Simulation summary

Ag₃Au(0001) surface [P6₃/mmc], d_slab = 9.6 Å
functional: PET-OMat-S (machine-learned potential)
surface energy: 0.71 J m⁻²

villiaumite (sodium fluoride), (001) surface, d_slab = 4.5 Å
functional: PBE
ionisation energy: 6.76 eV

ordered Cd₀.₅Zn₀.₅Te [R3m]
functional: PBE
a-axis length: 4.506 Å
cell parameter along the c axis: 22.19 Å

Li3Cl2I [I4/mmm]
functional: WC
cell volume per atom: 20.1 A^3/atom

HfSnS2Se2 [Pm], sheet, 1 layer
functional: HSE06
remark: doubtful: the step to a band edge, which was taken from another method's bands, may not hold here
EA: 6.11 eV

CaMgHf2P4 [P4/mmm], neutral Ca-on-Hf antisite, 64-atom cell
functional: LDA
mean density of states in a window of roughly ±0.4 eV centred on EF: 0.302 states/eV per atom

TaNbAsP [Pc], (010) surface, 4.8 Å film
functional: PBE
workfunction: 4.65 eV

FeNi4 [Immm]
functional: PET-OMat-S (machine-learned potential)
formation energy: -0.04 eV/atom

Hf₂CN(110) surface [P4/mmm], d_slab = 9.1 Å
functional: PBE
remark: doubtful: it includes the strain energy of another functional's geometry
surface energy: 1.55 J m⁻²

ordered Ta₀.₅Nb₀.₅N [P6̄]
functional: vdW-DF-cx
calculated band-gap energy: 0.00 eV

TiHfN(100) surface [Pmn2₁], d_slab = 7.9 Å
functional: BLYP
remark: doubtful: it includes the strain energy of another functional's geometry
surface energy: 2.04 J m⁻²

ordered GaP₀.₅As₀.₅(112̄0) surface [P3m1], d_slab = 3.9 Å
functional: revPBE
remark: doubtful: it includes the strain energy of another functional's geometry
surface energy: 0.41 J m⁻²

Ga₂O₃ (gallia), (100)-oriented slab, thickness ≈ 12 Å, In substituted for the outermost Ga
functional: GLLB-SC
calculated band-gap energy: 4.19 eV

SrB₆ (strontium hexaboride) [Pm3̄m]
functional: PBE
cell volume per atom: 10.5 A^3/atom

Al₄La(100) surface [I4/mmm], d_slab = 8.7 Å
functional: WC
remark: doubtful
mean density of states in a window of roughly ±0.2 eV centred on EF: 0.433 states/eV per atom

hexagonal close-packed aluminum(112̄0) surface, d_slab = 21.5 Å
functional: PBE
surface energy: 0.98 J m⁻²
experiment: Al (Fm-3m): mean surface energy 1.1 J/m² (300 K, approximate)